L12 FePd3 in Pm-3m, cubic / DFT (PBE) / crystal density: 10.58 g/cm3 / atomisation energy per atom: 4.11 eV atom⁻¹ / DOS(E_F): 0.66 per eV per atom
F6 Rb3 Tl1 in I4/mmm, tetragonal / PBE0 / total magnetic moment per atom: 0.0 μ_B/atom